Simulation summary

Crystal, Symmetry, Functional, Lowest zone-centre optic mode frequency (negative when imaginary) [cm^-1]
V7W2Mo2, "C2/m, monoclinic", PET-OMAD-S (machine-learned potential), 114.3
Mg4NiCu, "P4/mcc, tetragonal", PBEsol, 74.93